Computed values

Within DFT (LDA), the (001) surface of Ni3Al (Pmmn) (8.6 Å film) is found to have a density of states within about 0.2 eV of the Fermi level of 1.290 states/eV per atom.
intermetallic MgAg3Zn3 (No. 176) was studied in HSE12, where its density of states within about 0.4 eV of the Fermi level equals 0.207 states/eV per atom.
Within r2SCAN+D3(BJ)-ATM, SrAlSi2 (P-3m1) is found to have a density of states within about 0.4 eV of the Fermi level of 0.180 states/eV per atom.
Within DFT-r2SCAN, niobium nickel arsenide (NbNiAs) (No. 62) is found to have a lattice constant a of 6.313 Å, a lattice constant b of 3.698 Å, a lattice constant c of 7.264 Å, a density of 8.874 g/cm³, a mean distance to the nearest neighbour of 2.456 Å and a shortest distance between two atoms of 2.343 Å.
Pt(Ni) (site 1 of 2) in nickel copper germanide (Ni6CuGe) (No. 187) (1 out of 18) was studied in DFT-PBEsol, where its lattice constant a equals 5.012 Å, its lattice constant c equals 4.067 Å, its mean distance from the doped site to its 12 nearest neighbours equals 2.547 Å and its change in volume per atom equals 2.254 %.
Within r2SCAN+D3(BJ)-ATM+SOC, Tl(In) (site 1 of 2) in copper zinc indium sulfide (Cu2ZnIn2S5) (No. 1) (1 out of 8) is found to have a calculated gap between filled and empty levels of 0.233 eV.
TlAlPo2(101) surface (No. 140) (10.7 Å thick film) was studied in mTASK, where its ionization potential equals 4.7 eV.
Within r2SCAN+rVV10, PbO2 (Pnma) is found to have a density of states within about 0.4 eV of the Fermi level of 0.531 states/eV per atom.
A (010)-oriented surface of cadmium zinc telluride (Cd3ZnTe4) (No. 26) (15.6 Å thick film) was studied in DFT-r2SCAN, where its surface energy equals 0.3 J/m².
Within r2SCAN-L, Hf3TiP4 (P3m1) (remark: doubtful: it includes the strain energy of another functional's geometry) is found to have a formation energy of -1.3 eV per atom.
intermetallic TiTaNbMo6(010) surface (No. 42) (13.3 Å thick film) was studied in DFT-r2SCAN, where its calculated band gap equals 0.0 eV.
In(Sn) in strontium zirconium tin oxide (Sr2ZrSnO6) (No. 14) (1 out of 4) was studied in DFT-r2SCAN, where its lattice constant a equals 5.772 Å, its lattice constant b equals 5.799 Å, its lattice constant c equals 10.01 Å, its mean distance from the doped site to its 6 nearest neighbours equals 2.131 Å and its change in volume per atom equals 0.836 %.